When SrPdAl11 (C2/m) is calculated with r²SCAN, the plasma frequency ω$_{p}$ is 6.09 eV, the square root of the mean-square Fermi velocity is 8.61 ×10⁵ m/s, the resistivity–mean free path product (ρλ) is 12.3 ×10⁻¹⁶ Ω m², the lowest plasma frequency ω$_{p}$ is 4.81 eV, the largest principal value of ω$_{p}$ is 7.34 eV and the resistivity–mean free path product along the best axis is 8.85 ×10⁻¹⁶ Ω m².
When CaAg$_{4}$Al$_{8}$ (I4/mmm) is calculated with r²SCAN, the plasma frequency ω$_{p}$ is 4.49 eV, the square root of the mean-square Fermi velocity is 7.57 ×10⁵ m/s, the resistivity–mean free path product (ρλ) is 20.0 ×10⁻¹⁶ Ω m², the lowest plasma frequency ω$_{p}$ is 4.45 eV, the largest principal value of ω$_{p}$ is 4.58 eV and the resistivity–mean free path product along the best axis is 19.0 ×10⁻¹⁶ Ω m².
When LaRu$_{2}$GeP (I4mm) is calculated with r²SCAN, the plasma frequency ω$_{p}$ is 3.92 eV, the square root of the mean-square Fermi velocity is 4.63 ×10⁵ m/s, the resistivity–mean free path product (ρλ) is 17.1 ×10⁻¹⁶ Ω m², the lowest plasma frequency ω$_{p}$ is 3.14 eV, the largest principal value of ω$_{p}$ is 5.13 eV and the resistivity–mean free path product along the best axis is 10.7 ×10⁻¹⁶ Ω m².
We ran r2SCAN+rVV10 on Sr3As (R-3m) and found that its plasma frequency ω$_{p}$ is 1.89 eV, its square root of the mean-square Fermi velocity is 3.69 ×10⁵ m/s, its resistivity–mean free path product (ρλ) is 53.1 ×10⁻¹⁶ Ω m², its lowest plasma frequency ω$_{p}$ is 1.20 eV, its largest principal value of ω$_{p}$ is 2.15 eV and its resistivity–mean free path product along the best axis is 40.9 ×10⁻¹⁶ Ω m².
We ran r²SCAN on Y2Rh5ZnGe2 (P4/mbm) and found that its plasma frequency ω$_{p}$ is 2.80 eV, its square root of the mean-square Fermi velocity is 5.15 ×10⁵ m/s, its resistivity–mean free path product (ρλ) is 33.6 ×10⁻¹⁶ Ω m², its lowest plasma frequency ω$_{p}$ is 1.64 eV, its largest principal value of ω$_{p}$ is 4.25 eV and its resistivity–mean free path product along the best axis is 15.3 ×10⁻¹⁶ Ω m².
We ran r2SCAN+rVV10 on zirconium tritelluride (ZrTe$_{3}$) (P2$_{1}$/m) and found that its plasma frequency ω$_{p}$ is 3.33 eV, its square root of the mean-square Fermi velocity is 6.33 ×10⁵ m/s, its resistivity–mean free path product (ρλ) is 32.8 ×10⁻¹⁶ Ω m², its lowest plasma frequency ω$_{p}$ is 0.73 eV, its largest principal value of ω$_{p}$ is 5.23 eV and its resistivity–mean free path product along the best axis is 15.2 ×10⁻¹⁶ Ω m².
We ran r²SCAN on Ba3Cu4As4 (C2/m) and found that its plasma frequency ω$_{p}$ is 1.88 eV, its square root of the mean-square Fermi velocity is 4.58 ×10⁵ m/s, its resistivity–mean free path product (ρλ) is 67.8 ×10⁻¹⁶ Ω m², its lowest plasma frequency ω$_{p}$ is 0.67 eV, its largest principal value of ω$_{p}$ is 2.88 eV and its resistivity–mean free path product along the best axis is 31.6 ×10⁻¹⁶ Ω m².
When Ag$_{3}$Ga$_{2}$Al (Pmmn) is calculated with r²SCAN, the plasma frequency ω$_{p}$ is 6.16 eV, the square root of the mean-square Fermi velocity is 9.87 ×10⁵ m/s, the resistivity–mean free path product (ρλ) is 13.5 ×10⁻¹⁶ Ω m², the lowest plasma frequency ω$_{p}$ is 5.60 eV, the largest principal value of ω$_{p}$ is 6.43 eV and the resistivity–mean free path product along the best axis is 12.5 ×10⁻¹⁶ Ω m².
We ran r²SCAN on Nb$_{2}$CrPt$_{9}$ (P4/mmm) and found that its plasma frequency ω$_{p}$ is 2.58 eV, its square root of the mean-square Fermi velocity is 3.79 ×10⁵ m/s, its resistivity–mean free path product (ρλ) is 33.0 ×10⁻¹⁶ Ω m², its lowest plasma frequency ω$_{p}$ is 2.04 eV, its largest principal value of ω$_{p}$ is 2.81 eV and its resistivity–mean free path product along the best axis is 28.7 ×10⁻¹⁶ Ω m².
We ran r²SCAN on Ti$_{4}$Mo$_{2}$C$_{3}$Sb$_{3}$ (C2/c) and found that its plasma frequency ω$_{p}$ is 2.76 eV, its square root of the mean-square Fermi velocity is 3.08 ×10⁵ m/s, its resistivity–mean free path product (ρλ) is 21.6 ×10⁻¹⁶ Ω m², its lowest plasma frequency ω$_{p}$ is 2.57 eV, its largest principal value of ω$_{p}$ is 3.06 eV and its resistivity–mean free path product along the best axis is 18.6 ×10⁻¹⁶ Ω m².
When Mn4P3 (C2/m) is calculated with r²SCAN, the plasma frequency ω$_{p}$ is 2.13 eV, the square root of the mean-square Fermi velocity is 2.39 ×10⁵ m/s, the resistivity–mean free path product (ρλ) is 27.7 ×10⁻¹⁶ Ω m², the lowest plasma frequency ω$_{p}$ is 1.67 eV, the largest principal value of ω$_{p}$ is 2.44 eV and the resistivity–mean free path product along the best axis is 21.6 ×10⁻¹⁶ Ω m².
We ran r²SCAN on In5Bi (Cmmm) and found that its plasma frequency ω$_{p}$ is 7.04 eV, its square root of the mean-square Fermi velocity is 10.6 ×10⁵ m/s, its resistivity–mean free path product (ρλ) is 11.2 ×10⁻¹⁶ Ω m², its lowest plasma frequency ω$_{p}$ is 6.76 eV, its largest principal value of ω$_{p}$ is 7.33 eV and its resistivity–mean free path product along the best axis is 10.5 ×10⁻¹⁶ Ω m².
When Ca3Zn2Sb4 (C2/m) is calculated with r2SCAN+rVV10, the plasma frequency ω$_{p}$ is 1.74 eV, the square root of the mean-square Fermi velocity is 4.35 ×10⁵ m/s, the resistivity–mean free path product (ρλ) is 75.6 ×10⁻¹⁶ Ω m², the lowest plasma frequency ω$_{p}$ is 0.85 eV, the largest principal value of ω$_{p}$ is 2.18 eV and the resistivity–mean free path product along the best axis is 51.5 ×10⁻¹⁶ Ω m².
We ran r²SCAN on MgZr$_{5}$P$_{6}$ (C2/m) and found that its plasma frequency ω$_{p}$ is 4.33 eV, its square root of the mean-square Fermi velocity is 6.35 ×10⁵ m/s, its resistivity–mean free path product (ρλ) is 17.4 ×10⁻¹⁶ Ω m², its lowest plasma frequency ω$_{p}$ is 3.62 eV, its largest principal value of ω$_{p}$ is 4.94 eV and its resistivity–mean free path product along the best axis is 13.8 ×10⁻¹⁶ Ω m².
When ScPd$_{3}$ (P6$_{3}$/mmc) is calculated with r²SCAN, the plasma frequency ω$_{p}$ is 3.57 eV, the square root of the mean-square Fermi velocity is 4.98 ×10⁵ m/s, the resistivity–mean free path product (ρλ) is 21.6 ×10⁻¹⁶ Ω m², the lowest plasma frequency ω$_{p}$ is 3.40 eV, the largest principal value of ω$_{p}$ is 3.89 eV and the resistivity–mean free path product along the best axis is 15.7 ×10⁻¹⁶ Ω m².
We ran r²SCAN on Y$_{2}$AgIn (P4/mmm) and found that its plasma frequency ω$_{p}$ is 3.74 eV, its square root of the mean-square Fermi velocity is 4.55 ×10⁵ m/s, its resistivity–mean free path product (ρλ) is 17.3 ×10⁻¹⁶ Ω m², its lowest plasma frequency ω$_{p}$ is 3.65 eV, its largest principal value of ω$_{p}$ is 3.78 eV and its resistivity–mean free path product along the best axis is 17.1 ×10⁻¹⁶ Ω m².
When Sr$_{3}$Pd$_{2}$Ge$_{4}$ (C2/m) is calculated with r²SCAN, the plasma frequency ω$_{p}$ is 3.63 eV, the square root of the mean-square Fermi velocity is 5.89 ×10⁵ m/s, the resistivity–mean free path product (ρλ) is 24.2 ×10⁻¹⁶ Ω m², the lowest plasma frequency ω$_{p}$ is 1.14 eV, the largest principal value of ω$_{p}$ is 4.91 eV and the resistivity–mean free path product along the best axis is 13.4 ×10⁻¹⁶ Ω m².
We ran r²SCAN on Pt2TbSi (Pnma) and found that its plasma frequency ω$_{p}$ is 2.75 eV, its square root of the mean-square Fermi velocity is 3.66 ×10⁵ m/s, its resistivity–mean free path product (ρλ) is 25.7 ×10⁻¹⁶ Ω m², its lowest plasma frequency ω$_{p}$ is 2.33 eV, its largest principal value of ω$_{p}$ is 3.04 eV and its resistivity–mean free path product along the best axis is 22.0 ×10⁻¹⁶ Ω m².
When NiPd$_{2}$Cu$_{2}$ (C2/m) is calculated with r²SCAN, the plasma frequency ω$_{p}$ is 4.94 eV, the square root of the mean-square Fermi velocity is 4.63 ×10⁵ m/s, the resistivity–mean free path product (ρλ) is 11.8 ×10⁻¹⁶ Ω m², the lowest plasma frequency ω$_{p}$ is 4.67 eV, the largest principal value of ω$_{p}$ is 5.19 eV and the resistivity–mean free path product along the best axis is 10.7 ×10⁻¹⁶ Ω m².
When Ti$_{5}$MoPd$_{4}$ (P4/mmm) is calculated with r²SCAN, the plasma frequency ω$_{p}$ is 3.64 eV, the square root of the mean-square Fermi velocity is 2.99 ×10⁵ m/s, the resistivity–mean free path product (ρλ) is 12.0 ×10⁻¹⁶ Ω m², the lowest plasma frequency ω$_{p}$ is 2.86 eV, the largest principal value of ω$_{p}$ is 3.98 eV and the resistivity–mean free path product along the best axis is 10.2 ×10⁻¹⁶ Ω m².
When Hf$_{4}$Pd$_{15}$Al (P4/mmm) is calculated with r²SCAN, the plasma frequency ω$_{p}$ is 2.58 eV, the square root of the mean-square Fermi velocity is 6.96 ×10⁵ m/s, the resistivity–mean free path product (ρλ) is 54.6 ×10⁻¹⁶ Ω m², the lowest plasma frequency ω$_{p}$ is 2.11 eV, the largest principal value of ω$_{p}$ is 2.79 eV and the resistivity–mean free path product along the best axis is 45.1 ×10⁻¹⁶ Ω m².
We ran r²SCAN on CePd2Ga2 (P4/nmm) and found that its plasma frequency ω$_{p}$ is 4.00 eV, its square root of the mean-square Fermi velocity is 4.08 ×10⁵ m/s, its resistivity–mean free path product (ρλ) is 13.2 ×10⁻¹⁶ Ω m², its lowest plasma frequency ω$_{p}$ is 2.54 eV, its largest principal value of ω$_{p}$ is 4.56 eV and its resistivity–mean free path product along the best axis is 10.0 ×10⁻¹⁶ Ω m².
We ran r2SCAN+rVV10 on Ca$_{2}$Sc$_{3}$Sb$_{4}$ (P2$_{1}$/c) and found that its plasma frequency ω$_{p}$ is 1.01 eV, its square root of the mean-square Fermi velocity is 1.51 ×10⁵ m/s, its resistivity–mean free path product (ρλ) is 79.5 ×10⁻¹⁶ Ω m², its lowest plasma frequency ω$_{p}$ is 0.97 eV, its largest principal value of ω$_{p}$ is 1.04 eV and its resistivity–mean free path product along the best axis is 76.5 ×10⁻¹⁶ Ω m².
We ran r²SCAN on Y$_{10}$Al$_{4}$Ge$_{11}$ (C2/m) and found that its plasma frequency ω$_{p}$ is 3.32 eV, its square root of the mean-square Fermi velocity is 4.54 ×10⁵ m/s, its resistivity–mean free path product (ρλ) is 21.9 ×10⁻¹⁶ Ω m², its lowest plasma frequency ω$_{p}$ is 2.40 eV, its largest principal value of ω$_{p}$ is 4.09 eV and its resistivity–mean free path product along the best axis is 16.1 ×10⁻¹⁶ Ω m².